First-principles data

SrRhAs [I4_1md, tetragonal]; r²SCAN; plasma energy 2.88 eV; √⟨v_F²⟩ 3.49 ×10⁵ m/s; interconnect figure of merit ρλ 25.4 ×10⁻¹⁶ Ω m²; plasma frequency along the direction where it is lowest 2.81 eV; max. plasma freq. 3.01 eV; ρ × λ (best axis) 21.7 ×10⁻¹⁶ Ω m²
Y2Zn5Ga [Cmcm, orthorhombic]; r²SCAN; plasma energy 3.24 eV; √⟨v_F²⟩ 4.05 ×10⁵ m/s; interconnect figure of merit ρλ 20.8 ×10⁻¹⁶ Ω m²; plasma frequency along the direction where it is lowest 2.55 eV; max. plasma freq. 3.78 eV; ρ × λ (best axis) 15.5 ×10⁻¹⁶ Ω m²
Sc4SbTe3 [Cmmm]; r2SCAN+rVV10; plasma energy 3.87 eV; √⟨v_F²⟩ 4.88 ×10⁵ m/s; interconnect figure of merit ρλ 17.1 ×10⁻¹⁶ Ω m²; plasma frequency along the direction where it is lowest 3.67 eV; max. plasma freq. 4.06 eV; ρ × λ (best axis) 15.8 ×10⁻¹⁶ Ω m²
TiHg [P4/mmm, tetragonal]; r²SCAN; plasma energy 4.39 eV; √⟨v_F²⟩ 4.54 ×10⁵ m/s; interconnect figure of merit ρλ 12.4 ×10⁻¹⁶ Ω m²; plasma frequency along the direction where it is lowest 3.50 eV; max. plasma freq. 4.77 eV; ρ × λ (best axis) 10.8 ×10⁻¹⁶ Ω m²
W3GaAl3Ge2 [C2, monoclinic]; r²SCAN; plasma energy 2.81 eV; √⟨v_F²⟩ 4.18 ×10⁵ m/s; interconnect figure of merit ρλ 28.4 ×10⁻¹⁶ Ω m²; plasma frequency along the direction where it is lowest 2.24 eV; max. plasma freq. 3.61 eV; ρ × λ (best axis) 17.8 ×10⁻¹⁶ Ω m²
Pr3Cu4Sn4 [Immm]; r²SCAN; plasma energy 2.95 eV; √⟨v_F²⟩ 6.06 ×10⁵ m/s; interconnect figure of merit ρλ 35.8 ×10⁻¹⁶ Ω m²; plasma frequency along the direction where it is lowest 2.42 eV; max. plasma freq. 3.62 eV; ρ × λ (best axis) 24.7 ×10⁻¹⁶ Ω m²
Pd2IrSe2 [Ibam, orthorhombic]; r²SCAN; plasma energy 3.22 eV; √⟨v_F²⟩ 4.46 ×10⁵ m/s; interconnect figure of merit ρλ 22.4 ×10⁻¹⁶ Ω m²; plasma frequency along the direction where it is lowest 3.17 eV; max. plasma freq. 3.29 eV; ρ × λ (best axis) 20.0 ×10⁻¹⁶ Ω m²
DyCuAl [P-62m]; r²SCAN; plasma energy 3.76 eV; √⟨v_F²⟩ 4.04 ×10⁵ m/s; interconnect figure of merit ρλ 15.1 ×10⁻¹⁶ Ω m²; plasma frequency along the direction where it is lowest 3.40 eV; max. plasma freq. 4.39 eV; ρ × λ (best axis) 11.7 ×10⁻¹⁶ Ω m²